1. TiMo3 (Fm-3m), (110) surface, 4.4 Å film: DFT-LDA (remark: doubtful) density of states within about 0.2 eV of the Fermi level 1.120 states/eV per atom
2. LiNbO3-type ZnGeO3 (R3c), Se substituting for Ge, 1 in 8: AM05 (remark: doubtful: it includes the strain energy of another functional's geometry) substitution energy 4.22 eV
3. As1 Be26 Te25 (R3): r2SCAN meta-GGA theoretical widest gap near the Fermi level 2.112 eV, theoretical gap between filled and empty levels 0.000 eV
4. Al8 Co3 Ni1 Ru4 (I4/mmm): AM05 (remark: doubtful: it includes the strain energy of another functional's geometry) formation energy -0.67 eV/atom
5. Mn2SnS4 (Cmmm), N substituting for S (5-fold site), 1 in 16: r²SCAN+rVV10 (remark: doubtful) net spin moment of the cell 0.073 μB, largest spin moment on one atom 4.384 μB
6. digallium triselenide (I4_1md): DSH theoretical band gap 3.33 eV [measured: Ga2Se3 (β, Cc): band gap = 1.98 eV (300 K, indirect, optical absorption)]
7. La1 Pt2 Zn2 (P4/mmm), Zn_i^{0} defect, 30-atom host supercell, chemical potentials taken from the elemental phases: DFT (PBEsol) formation energy 0.75 eV
8. Au5 Ga1 Sc6 (Cmmm), (010)-oriented surface, d_slab = 14.3 Å: optB88-vdW (remark: doubtful) density of states within about 0.2 eV of the Fermi level 0.707 states/eV per atom
9. dizirconium silicide (I4/mcm): HSE06 hybrid DFT density of states within about 0.4 eV of the Fermi level 0.391 states/eV per atom
10. Al1 Cu2 Hf1 (P6_3/mmc), Cu_i^{0} defect, 32-atom host supercell, chemical potentials taken from the elemental phases: TM (remark: doubtful: it includes the strain energy of another functional's geometry) formation energy 0.03 eV
11. Cu1 Ga2 Ti6 (P-62m): BEEF-vdW theoretical band gap 0.00 eV
12. Pt3TeSSe4 (P3m1), neutral Te-on-Se antisite (site 4 of 4), 36-atom cell: HSE06+D3(BJ) density of states within about 0.4 eV of the Fermi level 0.164 states/eV per atom